Computed values

InGaZnO4 (amorphous, quench rate = 3 K/ps), O atom (neighbours In at 2.02 Å (which has 5 O), In at 2.05 Å (5 O), In at 2.17 Å (5 O); 2.24 Å from the defect) at an O vacancy (charge +2; the missing O was bonded to 3 In; nearest metals In at 2.3 Å, In at 2.6 Å, In at 2.7 Å, Ga at 2.8 Å and Ga at 3.1 Å), 1 eV broadening, energy scale calibrated to ZnO's measured peak by r2SCAN with a full core hole (remark: not checked against measurements; a learned potential made the glass) → maximum cross-section σ_max of the 1st of 3 O K-edge absorption peaks 0.87 Mb, oxygen K-edge photoabsorption cross section at peak 2 of 3 0.72 Mb, peak absorption cross section σ_peak at the oxygen K edge (3rd peak out of 3) 0.72 Mb